{"compound": "hydroxylated α-cristobalite SiO2(101) (single silanols, 4.9 OH/nm²)", "system": "reaction O-AlMe2* + H2 → O-AlHMe* + CH4 (co-reactant's ligand exchange; following O-H* + AlMe3 → O-AlMe2* + CH4; the grafted Al is bonded to one O and one OH of the surface), 1.63 nm² cell", "method": "r²SCAN+rVV10", "remark": "not checked against measurements; includes a rearrangement after desorption", "desorption energy of the gaseous product [eV]": -0.50}
{"compound": "bare anatase TiO2(101)", "system": "etch step *Ti + *OH + HBr(g) → *Ti-Br + H2O(g) (HBr turning OH into H2O; once the site has reacted with 1 HBr), 1.16 nm² cell", "method": "r²SCAN+rVV10", "remark": "not checked against measurements; includes a rearrangement after desorption", "desorption energy of the gaseous product [eV]": 0.82}
{"compound": "Br-covered Pd(111) (1.0 Br atoms per nm² on the terrace)", "system": "etch step *PdBr + *Br → PdBr2(g) (the Pd is an adatom, and takes Br from the terrace), 1.05 nm² cell", "method": "RPBE//r²SCAN+rVV10", "remark": "not checked against measurements; its electronic state is in doubt; the open-shell product is less sure", "desorption energy of the gaseous product [eV]": 2.40, "desorption energy of the gaseous product (from its lowest adsorbed form found) [eV]": 2.43}
{"compound": "pristine RuO2(110) surface", "system": "etch step *Ru + *OH + HF(g) → *Ru-F + H2O(g) (HF turning OH into H2O; once the site has reacted with 1 HF), 1.18 nm² cell", "method": "rev-vdW-DF2//r²SCAN+rVV10", "remark": "not checked against measurements; a better way to the gas may need less; its electronic state is in doubt; r2SCAN+rVV10's magnetism here may be an artefact", "desorption energy of the gaseous product [eV]": 2.21}